First-principles data

When a neutral Y atom on Ga's site in GaN(0001) 2×2 (N adatoms, H-covered) (A = 1.05 nm² per surface cell) is calculated with r²SCAN+rVV10, the mean length of the Y atom's bonds to the host (in the top atomic layer (a covered site)) is 2.20 Å, the mean length of the Y atom's bonds to the host (in the top atomic layer (a site that bears an adatom)) is 2.27 Å, the average Y–host bond length for Y in the third atomic layer is 2.27 Å and the mean length of the Y atom's bonds to the host (in the fifth atomic layer) is 2.18 Å. We ran r²SCAN on Cd at the In position (CdIn) in ZB InP (defect charge of -1) and found that its d(Cd–P) for the 4 closest P atoms is 2.56 Å and its Cd–P stretching force constant for the 4 nearest P neighbors is 4.2 eV/Å². We ran transition-state theory on r²SCAN+rVV10 on the reaction Hf(NMe2)4 → C8H23HfN4* + H* (by C-H scission; Hf(NMe2)4 = tetrakis(dimethylamido)hafnium) at a full inhibitor layer of 1,2,4-triazole (bound by triazole → C2H3N3*; 2.7 per nm²) on W (110), bare (10 Pa gas pressure, 1.48 nm² cell) (remark: not checked against measurements; assumes that the H is carried off; with estimated vibrations) and found that its base-10 logarithm of the per-site net rate in s⁻¹ at 150 °C, assuming no competing reactions is 4.1, its base-10 logarithm of the per-site net rate in s⁻¹ at 250 °C, assuming no competing reactions is 3.8 and its base-10 logarithm of the per-site net rate in s⁻¹ at 350 °C, assuming no competing reactions is 2.5. We ran dielectric-dependent range-separated hybrid r²SCAN on molybdenum-for-sulfur substitution paired with a neighbouring sulfur vacancy within the same sulfur sublayer of free-standing 1L 2H-MoS2 (remark: such values missed their lab check) and found that its (+/0) charge transition level above the VBM is 0.79 eV, its (+/0) charge transition level below the CBM is 1.96 eV, its ε(+1/0) − E_vac is -5.87 eV, its (0/-) charge transition level above the VBM is 1.96 eV, its (0/-) charge transition level below the CBM is 0.79 eV and its ε(0/-1) − E_vac is -4.70 eV.